We ran SOGGA11 on Vac_Co^{0} (7-fold site) in V4Co5Sb5 (vanadium cobalt antimonide) (I-4) (28 atoms/cell) and found that its net spin moment of the cell is 0.957 μB and its largest spin moment on one atom is 0.363 μB.
We ran DFT-PBEsol on Ag substituting for Zr (8-fold site) in Zr3GeO8 (I-42m) (1 in 6) and found that its net spin moment of the cell is 1 μB and its largest spin moment on one atom is 0.235 μB.
We ran hybrid DFT (HSE06) on Sr2In4O7N (Pma2) (middle pair) and found that its net spin moment of the cell is 2 μB and its largest spin moment on one atom is 0.749 μB.
When Br_Cl in RbRuCl6 (rubidium ruthenium chloride) (R-3m) (1-in-24 replacement) is calculated with DFT-PBEsol, the net spin moment of the cell is 0.000 μB and the largest spin moment on one atom is 1.644 μB.